Simulation summary

1. In<sub>2</sub>O<sub>3</sub> in the amorphous phase, O atom (bonded to 3 In; 2.91 Å from the defect) at interstitial H (charge -1; as H on metal; nearest metals In at 1.9 Å, In at 2.7 Å, In at 2.9 Å, In at 3.1 Å and In at 3.2 Å): r2SCAN (remark: such values missed their lab check; a learned potential made the glass; usually not the lowest form at this charge) ¹⁷O quadrupolar coupling constant C_Q 5.82 MHz, EFG asymmetry parameter η 0.64
2. Sn-doped t-ZrO<sub>2</sub> (P42/nmc, 6.25% Sn on cation sites), epitaxially strained to the (111) plane of the polar phase at 0% biaxial strain, in its own lowest-energy orientation, single Zr<sub>30</sub>Sn<sub>2</sub>O<sub>64</sub> SQS: PBEsol (remark: the same calculation in r2SCAN+rVV10 missed its lab check) energy difference from the polar Pca2_1 film, E − E<sub>film</sub>(Pca2_1) 24.7 meV per formula unit
3. H-terminated Si(100)-(2×1) with one H per dimer atom, reaction Si-H* + SiH3(NMe2) → Si-SiH3* + HNMe2 (ligand exchange on a hydrogen-ended surface), slab area 1.18 nm² per cell: rev-vdW-DF2//r²SCAN+rVV10 (remark: not checked against measurements) energy of adsorption of the unreacted species (exothermic taken as negative) -0.39 eV, energy of reaction ΔE<sub>r</sub> (reactants and products both separated) 0.04 eV, reaction energy ΔE from non-interacting reactants to adsorbed products, desorption not included -0.23 eV, ΔE<sub>des</sub> (gaseous product) 0.27 eV
4. fluorinated monoclinic ZrO<sub>2</sub>(-111) carrying 18.0 F per square nanometre, etch step HCl(g) → Cl (on 1 Zr) + H (on 1 O), with the surface's Zr-F, Zr-F and Zr-F formed, and F-Zr, Zr-F and Zr-F parted (HCl splitting its H-Cl bond, starting over Zr and O), supercell cross-section 1.33 nm²: rev-vdW-DF2//r²SCAN+rVV10 (remark: not checked against measurements; the surface is metastable, as it has a lower form) adsorption energy of the pre-reaction complex (negative if exothermic) -0.30 eV, ΔE<sub>rxn</sub> from isolated reactants to product 0.66 eV
5. gaseous Zn(SiMe3)2, name: bis(trimethylsilyl)zinc: binary-encounter-Bethe (BEB) theory on G0W0 levels//ωB97X-D3(BJ) (remark: not checked against measurements) electron-impact TICS at 50 eV 29.8 Å², electron-impact TICS at 70 eV 30.8 Å², electron-impact TICS at 100 eV 29.4 Å², electron-impact TICS at 200 eV 23.0 Å², electron-impact TICS at 500 eV 13.5 Å², electron-impact TICS at 1000 eV 8.25 Å²
6. orthorhombic MoN (molybdenum mononitride) (No. 62), N-site Zn, chemical potentials bounded by the elemental phases or spontaneous vacancy formation, competing compounds not considered: RPBE on r²SCAN geometries (remark: not checked against measurements; the perfect host can distort, which makes this less sure) defect formation energy of dissolved Zn, Mo-rich chemical potentials, bulk Zn reference 4.24 eV, defect formation energy of dissolved Zn, N-rich chemical potentials, bulk Zn reference 4.68 eV
7. cubic yttrium oxide, Y-site Bi, Y site with O coordination number 6 and average bond distance 2.28 Å, supercell moment 1 μB for charge -3, 0 μB for charge -4: HSE06 (remark: one charge is never the lowest (negative U); it has rearranged away from the named sites; the same atoms are lower as another defect; the host also self-traps holes; such values missed their lab check) emission linewidth at 0 K for hole capture by the -4 charge state 0.45 eV
8. bare Pt(111), Ni atom (in C3NiO3; bonded to 3 C, and to 3 Pt of the surface) of the adsorbed product of the step Ni(CO)4 → Ni(CO)3* + CO*, coverage 0.94 per nm²: r²SCAN ΔSCF on r²SCAN+rVV10 geometries (remark: its lab check passed, but had no case like this; the program warned about the relaxation's electronic state; its calibration, in a metal, may not carry over; the product may have lower forms; less sure for a transition metal in a compound) E<sub>B</sub>(Ni 2p3/2) (E<sub>F</sub> = 0, calibrated to one experimental line) 853.26 eV
9. α-gallium oxide (No. 167), interstitial F atom, defects of charge -1, no scattering by free electrons or holes, mean over crystal directions: PBEsol (partly with r²SCAN force constants) + T-matrix and Boltzmann transport (remark: the same calculation in r2SCAN missed its lab check on dopants that give free carriers; the defect's scattering is probably a little low) lattice thermal conductivity κ<sub>L</sub> (300 K, 1e17 defects/cm³) 15.3 W/mK, lattice thermal conductivity (LTC) with 1 × 10^18 defects/cm^3 at T = 300 K 15.2 W/mK, κ<sub>lat</sub>(300 K) at a defect concentration of 1×10¹⁹ cm⁻³ 15.1 W/mK, k<sub>ph</sub> (300 K, defect conc. 1e20 cm⁻³) 14.2 W/mK, κ<sub>L</sub> at 300 K with 1 × 10²¹ defects/cm³ 10.2 W/mK
10. H_i in a-In-Si-O (In:Si = 5:1), -1 charge state, OH with O bonded to In×2 (2.10/2.12 Å), d(H···O) = 2.47 Å to the next O: r2SCAN (remark: a learned potential made the glass; this method's wavenumbers just missed their lab check) calculated harmonic O-H stretch frequency 3713 1/cm, d(O–H) 0.968 Å, QTAIM charge of H 0.61 e
11. interphase-boundary diffusion of Sn along the coincidence-matched Cu(111)/Ti(0001) interface, coincidence lattice with 4:3 surface cells, θ = 30°, ε(Ti) = -0.6%, -0.6%: PBEsol (remark: the same calculation in r2SCAN missed its lab check; an idealized interface; may depend on the cell's width) energy barrier for migration along [-101] of the pair formed by Sn on a Cu site and a Cu vacancy 0.89 eV, energy barrier for migration along [1-21] of the pair formed by Sn on a Cu site and a Cu vacancy 0.89 eV
12. amorphous MoN with one Mo atom replaced by K, unweighted average over sites: r2SCAN (remark: a learned potential made the glass) Bader effective charge of K, positive for electron loss 0.64 e, V<sub>B</sub>(K) 13.1 Å3, K magmom 0 μB, minimum interatomic distance to K 2.36 Å
13. amorphous Ga-Zn oxide (Ga:Zn = 1:1), Ga atom (bonded to 4 O; 3.79 Å from the defect) at interstitial H (charge +1; as a hydroxyl; nearest metals Zn at 2.5 Å, Ga at 2.5 Å, Ga at 2.5 Å, Ga at 2.6 Å and Zn at 2.8 Å): r2SCAN (remark: such values missed their lab check; a learned potential made the glass; includes a lasting rearrangement of the glass; the sign means little, as η is near 1) ⁷¹Ga quadrupole coupling C_Q (eQV_zz/h) 9.9 MHz, EFG asymmetry parameter η 0.97
14. Cu (Fm-3m), ordered alloy with In on 1 of 16 Cu sites, neutral Cu15In cell of symmetry Im-3m, in tension along [110], other stresses relaxed: PBEsol true stress at 10% elongation 3.31 GPa
15. gas-phase dissociation Mo(C2Me2)(CO)5⁺ → Mo(C2Me2)(CO)4 + CO⁺, C2Me2: 2-butyne: ωB97M-V//ωB97X-D3(BJ) (remark: not checked against measurements) E<sub>diss</sub> at 0 K 8.12 eV
16. cleavage of the Ti–O bond by H<sub>3</sub>PO<sub>4</sub> in water for the Ti(OH)F<sub>2</sub>-OTi(OH)<sub>3</sub> cluster model of TiO<sub>2</sub>, 3 additional explicit H₂O, etchant at 1 mol L⁻¹, path starting with binding of the new group at the metal center: B3LYP-D4/C-PCM (remark: this method missed its lab check; the metal has fewer neighbors than in many solids, so may react far more easily than its film; the metal may hold too few waters; ωB97M-V's barriers on metals are below measured ones; forms with a further bridge, which can be much lower, were left out) G(top) − G(bottom) at 25 °C for the two points that set the ωB97M-V barrier 52.1 kJ mol⁻¹
17. amorphous Al<sub>2</sub>O<sub>3</sub> with 7.2 OH groups/nm², N atom (bonded to 2 C and Si, and to Al of the surface) of intact adsorbed SiH2(NEt2)2, coverage 0.45 × 10¹⁴ cm⁻²: HSE06 ΔSCF on r²SCAN+rVV10 geometries (remark: its lab check passed, but had no case like this; one small patch, and a learned potential made the glass; the surface is metastable, as it has a lower form) N 1s core-level binding energy (CLBE, from the surface's pre-adsorption vacuum level, aligned to one measured peak) 404.51 eV
18. α-cristobalite SiO2(101) with 4.9 single silanols per nm², reaction O-H* + W(NtBu)2(NMe2)2 → O-W(NtBu)(NHtBu)(NMe2)2* (addition across a double bond), 1.63 nm² cell: HSE06-D3(BJ)//r²SCAN+rVV10 computed initial band gap E<sub>g</sub> of the thin slab with its surface states 7.76 eV, E<sub>HOMO</sub> (slab, vs. vacuum, before reaction) -9.20 eV, vacuum-aligned lowest empty level of the slab before the surface reaction -1.44 eV, computed post-reaction bandgap of the thin slab with surface states included and the products still adsorbed 4.18 eV
19. rutile titanium dioxide, Ti-site Tc, charge +2, spin 1/2, about C2 symmetry, nucleus: O with 3 Ti at 1.90 to 2.04 Å, 3.57 Å from the atom with the most spin, mean of 2 alike: PBEsol on HSE06 geometries (remark: the sign means little, as η is near 1) ¹⁷O nuclear quadrupole coupling e²Qq/h -1.23 MHz
20. amorphous 2:3:1 indium-gallium-zinc oxide, In atom (bonded to 4 O; to 5 O without the defect; 2.44 Å from the defect) at an O vacancy holding one H (charge +1; as H on metal; the missing O was bonded to 2 In and 2 Ga; nearest metals Ga at 1.9 Å, Ga at 2.2 Å, In at 2.4 Å, In at 2.4 Å and Zn at 3.5 Å): r2SCAN (remark: not checked against measurements; a learned potential made the glass; without the cell's charged background, about 0.2 eV higher per unit of positive charge; with the core hole its sign may differ) initial-state In 1s core-level binding energy shift relative to the In average in the defect-free film 0.56 eV, initial-state In 1s core-level binding energy shift relative to the same atom in the defect-free structure 0.48 eV
21. interstitial H near the interface of Al2O3 on Si(001), 0.0 Å into the amorphous Al2O3 from interface 2, the lower (001) face of Si against Al2O3, bonded to 1 Si at charge +1, bonded to 1 Si at charge -1: HSE06 (remark: one site in one model; one charge is only metastable; its rebonding leaves an atom further out short of a bond; this method missed its lab check) (0/-1) charge transition level above the Si VBM -0.54 eV, (0/-1) charge transition level below the CBM of Si 1.66 eV, thermodynamic transition level ε(0/-1) relative to the valence band maximum of amorphous Al<sub>2</sub>O<sub>3</sub> 2.89 eV, depth of the (0/-1) defect level below the conduction band edge of amorphous Al<sub>2</sub>O<sub>3</sub> 2.55 eV
22. SiO2 on the polar faces of GaN, O atom (bonded to 2 Si at 1.60 to 1.62 Å with an angle of 153°; 3.3 Å from the defect's centre; 3.0 Å into the amorphous SiO2 from the interface at the Ga face (0001) of GaN) at a Ga dangling bond (backed by three N) with added F (charge 0; at the interface at the Ga face (0001) of GaN) in a stack: HSE06 ΔSCF (remark: atoms' shifts narrowly missed their lab check; one small model of the interface) O 1s binding energy shift relative to the average inside the defect-free amorphous SiO<sub>2</sub> -0.39 eV
23. reaction AlH3(N(CH3)3)* → AlH2(N(CH3)3)* + H* on Al-terminated Al3Ta(110) precovered with 5.7 I per nm², cell cross-section 1.4 nm^2: optB88-vdW//rev-vdW-DF2 (remark: the same calculation in rev-vdW-DF2 missed its lab check on clean surfaces' barriers; the layer rearranges into a higher form than its reference, and a lower one may exist; it binds differently on the clean surface; the clean surface's value is doubtful) transition-state energy relative to that on the clean surface, both referenced to the gas phase 0.06 eV
24. m-hafnium oxide, Ta–C defect pair (Ta<sub>Hf</sub>–C<sub>O</sub>), charge +2, spin 1/2, on the O site with 3 Hf at a mean 2.08 Å, about C1 symmetry, nucleus: Hf with 7 O at 2.03 to 2.24 Å, 3.11 Å from the atom with the most spin: r²SCAN on HSE06 geometries net spin within the atom's Voronoi cell 0.011 electrons